Calculated properties

## amorphous InGaZnO₄, O atom (neighbours Ga at 1.83 Å (which has 4 O), Ga at 1.92 Å (3 O), In at 2.18 Å (6 O); 3.03 Å from the defect) at an O vacancy holding one H (charge -1; as H on metal; the missing O was bonded to 2 Ga and 1 Zn; nearest metals Ga at 1.6 Å, Zn at 1.6 Å, Ga at 1.9 Å, Zn at 3.6 Å and Ga at 3.8 Å)
r²SCAN results
remark: such values missed their lab check; a learned potential made the glass; metals trap two of the electrons, and in HSE06 such forms are almost never as stable as charge +1; includes a lasting rearrangement of the glass
NQCC C_Q for ¹⁷O: 6.32 MHz
asymmetry parameter of the nuclear quadrupole interaction: 0.16